TM predicts that a substitutional bismuth impurity at the antimony site in Cu<sub>3</sub>Y<sub>3</sub>Sb<sub>4</sub> in #220 (on 1 of 16 sublattice sites) (remark: doubtful: it includes the strain energy of another functional's geometry) has a substitution energy E<sub>sub</sub> of 0.6 eV.
r²SCAN+D3(BJ) gives a neutral sulfur vacancy defect (site 1 of 3) in Pt<sub>2</sub>HfS<sub>3</sub>Se<sub>3</sub> in #156 (36-atom cell, chemical potentials of the pure elements) an E<sub>f</sub> of 2.5 eV.